At the scalar-relativistic r2SCAN level, the Ne + Nb system (two neutral atoms in free space) (lowest electronic state found, spin-unrestricted) shows an expectation value of S² (0.5 Å apart) of 0.75, an expectation value of S² (0.6 Å apart) of 0.75, an expectation value of S² (0.7 Å apart) of 0.75, an expectation value of S² (0.8 Å apart) of 0.75, an expectation value of S² (0.9 Å apart) of 0.78 and an expectation value of S² (1 Å apart) of 0.77.
At the scalar-relativistic r2SCAN level, the C + Sc system (two neutral atoms in free space) (lowest electronic state found, spin-unrestricted) shows an expectation value of S² (0.35 Å apart) of 0.75, an expectation value of S² (0.4 Å apart) of 0.75, an expectation value of S² (0.45 Å apart) of 0.75, an expectation value of S² (0.5 Å apart) of 0.75, an expectation value of S² (0.6 Å apart) of 0.75 and an expectation value of S² (0.7 Å apart) of 0.75.